DFT results

[mBEEF] (010) ClCsO2Rb surface (#8), 7.3 Å slab (remark: doubtful: the cells may differ in a second way, such as a distortion that only some of them made, so their differences needn't come from the stated change): N(E) within ~0.2 eV of E_F = 1.136 states/eV per atom
[HISS] (110) CoNi4Pt2 surface (#12), 10.0 Å slab: N(E) within ~0.2 eV of E_F = 0.201 states/eV per atom, spin polarization near the Fermi level = -11.48 %, maximum atom-resolved spin moment = 2.490 Bohr magnetons
[SOGGA] HfZrNb2Sn2 (I4mm): N(E) within ~0.2 eV of E_F = 0.553 states/eV per atom
[DFT-HSE06] (010) Ge4MoW surface (#65), 4.1 Å slab: N(E) within ~0.2 eV of E_F = 0.720 states/eV per atom